Compound	Symmetry	Functional	Result	measured
Ti7Rh10Ga3	C2/m	DFT-r2SCAN	density 9.00 g/cc; decomposition energy (negative if stable) 18 meV atom⁻¹; atomisation energy per atom 5.66 eV/atom; N(EF) 0.34 per eV per atom	-
ε-Fe5Al8	-	DFT-r2SCAN	density 4.81 g/cc; decomposition energy (negative if stable) 46 meV atom⁻¹; atomisation energy per atom 4.21 eV/atom; N(EF) 0.39 per eV per atom	-
GaO(OH)	R3m	r²SCAN+rVV10	density 4.90 g/cc; decomposition energy (negative if stable) 31 meV atom⁻¹; atomisation energy per atom 4.52 eV/atom	GaO(OH) (orthorhombic, Pnma): density 5.2 g/cm³
Ba2Bi	I4/mmm	r²SCAN+rVV10	density 6.04 g/cc; decomposition energy (negative if stable) 20 meV atom⁻¹; atomisation energy per atom 3.34 eV/atom; N(EF) 0.41 per eV per atom	-
MgGe2W3O12	R-3c	DFT-r2SCAN	density 5.44 g/cc; atomisation energy per atom 5.84 eV/atom	-
CuReO4	P3121	DFT-r2SCAN	density 5.19 g/cc; decomposition energy (negative if stable) 23 meV atom⁻¹; atomisation energy per atom 5.21 eV/atom	CuReO4 (phase not stated): density 5.7 g/cm³
Zr5TaC6	P-3m1	DFT-r2SCAN	density 7.73 g/cc; decomposition energy (negative if stable) 16 meV atom⁻¹; atomisation energy per atom 7.80 eV/atom; N(EF) 0.20 per eV per atom	-
TaNbC2	P-6m2	DFT-r2SCAN	density 11.09 g/cc; atomisation energy per atom 7.96 eV/atom; N(EF) 0.333 per eV per atom	-